Computed values

a-Si3N4 with 4.3 NH2/nm² and 4.3 NH/nm², reaction aniline → NHPh* + H* (by N-H scission, opening one of the surface's Si-N bonds), 1.16 nm² cell | rev-vdW-DF2//r2SCAN+rVV10 (remark: r2SCAN+rVV10 missed its lab check on barriers; its edge-sharing tetrahedra may be unusually reactive; one patch of a glass that a learned potential made; the adsorbed and transition states count from slightly different forms of the surface; the slab has a lower form) | surface reaction barrier starting from the adsorbed state 1.53 eV
bare Mo(110) slab, reaction EtSH → C2H5S* + H* (by C-H scission; EtSH = ethanethiol), 1.12 nm² cell | RPBE//r2SCAN+rVV10 (remark: r2SCAN+rVV10 missed its lab check on barriers) | surface reaction barrier starting from the adsorbed state 0.93 eV | transition-state energy referenced to the reactants at infinite separation 0.06 eV
non-crystalline SiO2 carrying 4.1 Si-CH3 moieties per nm², etch step (*O)3Si(CH3) + HF(g) + HF(g) → (*O)2SiF(CH3) + *OH + HF(g) (HF breaking the Si-O back bond, with a second HF as the proton's relay), at the Si that starts bonded to O at 1.61, O at 1.64, O at 1.66 and C at 1.84 Å, whose 1.66 Å bond breaks, 1.45 nm² cell | RPBE//r2SCAN+rVV10 (remark: r2SCAN+rVV10 missed its lab check on barriers; may include the release of crowding strain; one patch of a glass that a learned potential made; one site of one small amorphous model) | E_act (adsorbed reactants → TS) 1.25 eV | ΔE‡ measured from the separated reactants 0.87 eV | E(TS) − E(adsorbed products) 2.65 eV
uncovered Rh(111) surface, reaction Ni(CO)4 → Ni(CO)3* + CO* (dissociative adsorption), 0.99 nm² cell | r2SCAN+rVV10 (remark: this method missed its lab check on barriers; no saddle was found; r2SCAN+rVV10's magnetism here may be an artefact) | activation energy from the start of the reaction path 0.00 eV
amorphous HfO2 surface with an F coverage of 6.7 nm⁻², ligand transfer F* + Zn(C2H5)2 → C2H5* + ZnF(C2H5), which hands C2H5 to a top Hf atom (originally bonded to 5 F and 1 O), 1.19 nm² cell | ωB97M-V//r2SCAN+rVV10 (remark: r2SCAN+rVV10 missed its lab check on barriers; a higher saddle may lie on the way; one patch of a glass that a learned potential made; the barrier may be largely the molecule's release from another site; the surface is metastable, as it has a lower form) | E(TS) − E(adsorbed state) 1.11 eV | energy of the TS referenced to the separated reactants -0.04 eV | reverse reaction barrier with the products still adsorbed 0.20 eV | highest overall barrier between any state and a later state, with the desorption step counted 2.18 eV
adsorbate-free Si(001)-(2×1), reaction SiH2I2(g) → SiH2I* + I* (dissociative adsorption; the two halves go to neighbouring atoms of two dimers in one row) at whichever two nearby dimer atoms give the lowest path (bare Si and bare Si), 2.36 nm² cell | rev-vdW-DF2//r2SCAN+rVV10 (remark: r2SCAN+rVV10 missed its lab check on barriers; a lower path may exist; a state with two lone dangling bonds may have a lower, spin-polarized form) | barrier height referenced to the adsorbed state 0.16 eV | apparent barrier referenced to separated reactants -0.60 eV | reverse reaction barrier 1.96 eV | maximum uphill energy along the reaction pathway, from any state to any later one 0.16 eV
Ge(001)-(2×1), bare except at the reaction site, reaction Cl* + H* → HCl(g) (recombinative desorption) at neighbouring atoms of two dimers in one row (Ge-Cl and Si-H), 2.56 nm² cell | HSE06-D3(BJ)//r2SCAN+rVV10 (remark: r2SCAN+rVV10 missed its lab check on barriers; no saddle was found) | reaction barrier 2.06 eV
amorphous Ta2O5 with 4.7 OH/nm², reaction O-H* + AlMe3 → O-AlMe2* + CH4 (first ligand exchange), 1.27 nm² cell | r2SCAN+rVV10 (remark: this method missed its lab check on barriers; one patch of a glass that a learned potential made) | barrier height referenced to the adsorbed state 0.24 eV | apparent barrier referenced to separated reactants -1.50 eV | reverse activation barrier measured from the adsorbed final state 1.61 eV
a-Si:H (10% H, H12Si108 cell), reaction Si-Si + HF → Si-F + H-Si of one molecule with one Si-Si bond, at one 2.49 Å bond picked for a low transition state, with the attacked Si bonded to 4 Si, and the leaving Si to 4 Si at angles of 82°, 111° and 132° to the bond | rev-vdW-DF2 on r2SCAN+rVV10 geometries (remark: barely checked against measurements; a learned potential made the glass; other bonds change too; probably about 0.2 eV too low, to judge by coupled cluster on molecules; the highest of 2 saddles) | energy barrier relative to the most stable pre-reaction complex at the bond 0.68 eV
bare W(110) slab, reaction [S]* + Mo(C6H6)2 → [S]Mo(C6H6)* + C6H6 at a full inhibitor layer of butanethiol (bound by BuSH → C4H9* + S* + ½ H2; 2.7 per nm²), 1.48 nm² cell | r2SCAN+rVV10 (remark: not checked against measurements; an unconfirmed saddle) | surface reaction barrier starting from the adsorbed state 2.52 eV
bare TiN(100) surface, reaction [C5H4N]* + Ru(chd)(CO)3 → [C5H4N]Ru(chd)(CO)2* + CO (Ru(chd)(CO)3 = tricarbonyl(1,3-cyclohexadiene)ruthenium) at a full inhibitor layer of pyridine (bound by pyridine → C5H4N* + ½ H2; 4.5 per nm²), 1.78 nm² cell | optB88-vdW//r2SCAN+rVV10 (remark: not checked against measurements; from a constrained structure, not a true saddle; its electronic state is in doubt) | surface reaction barrier starting from the adsorbed state 6.49 eV
Cu2O(100) with 5.6 bridging OH per nm² (a model of copper's native oxide), reaction O-H* + HfCp2Me2 → O-Hf(C5H5)2Me* + CH4 (HfCp2Me2 = bis(cyclopentadienyl)dimethylhafnium), 1.43 nm² cell | HSE06-D3(BJ)//r2SCAN+rVV10 (remark: r2SCAN+rVV10 missed its lab check on barriers) | surface reaction barrier starting from the adsorbed state 0.50 eV | transition-state energy referenced to the reactants at infinite separation -0.61 eV
hydrogenated amorphous silicon carbide (SiC:H) with 42% H (modelled as Si40C44H60), reaction Si-H + HF → Si-F + H2 of one molecule with one Si-H bond, at the bond with the lowest transition state found | PBE0-D3(BJ) on r2SCAN+rVV10 geometries (remark: barely checked against measurements; the glass is a bond-switching model; probably about 0.2 eV too low, to judge by coupled cluster on molecules) | energy barrier relative to the most stable pre-reaction complex at the bond 1.28 eV
bare p(2×2) reconstruction of Ge(100), dimers buckled, reaction Hf(NMe2)3* → Hf(NMe2)2* + NMe2* (further dissociation; following Hf(NMe2)4 → Hf(NMe2)3* + NMe2*; the grafted Hf is bonded to three Ge of the surface), 1.28 nm² cell | r2SCAN+rVV10 (remark: not checked against measurements) | activation barrier relative to an intermediate 2.22 eV | reverse reaction barrier 0.13 eV
hydroxylated (0001) surface of α-Al2O3 with a bridging OH density of 15.3 nm⁻², reaction O-H* + SiMe2(NMe2)2 → O-SiMe2(NMe2)* + HNMe2 (first ligand exchange), 1.37 nm² cell | ωB97M-V//r2SCAN+rVV10 (remark: r2SCAN+rVV10 missed its lab check on barriers) | barrier height referenced to the adsorbed state 1.93 eV | apparent barrier referenced to separated reactants 1.03 eV | reverse activation barrier measured from the adsorbed final state 2.53 eV | energetic span δE, max(E_j − E_i) with state j after state i, desorption included 1.93 eV
4H-SiC(0001) with 1 ML of OH (one atop each surface Si), reaction Mo(CO)6 → Mo(CO)5* + CO, 0.98 nm² cell | HSE06-D3(BJ)//r2SCAN+rVV10 (remark: r2SCAN+rVV10 missed its lab check on barriers; on the hexagonally stacked one of this polytype's two terraces) | surface reaction barrier starting from the adsorbed state 1.44 eV | transition-state energy referenced to the reactants at infinite separation 0.99 eV
HfSiO4 glass, reaction Si-O + H2O → Si-OH + H-O of one molecule with one Si-O bond, at one 1.68 Å bond picked for a low product, with the attacked Si bonded to 4 O, and the leaving O to 2 Si at an angle of 130° to the bond | r2SCAN on r2SCAN+rVV10 geometries (remark: barely checked against measurements; a learned potential made the glass; other bonds change too; probably about 0.2 eV too low, to judge by coupled cluster on molecules; the search is unsure in glasses with a metal; includes the molecule's move from another atom, where it may react more easily) | energy barrier relative to the most stable pre-reaction complex at the bond 3.16 eV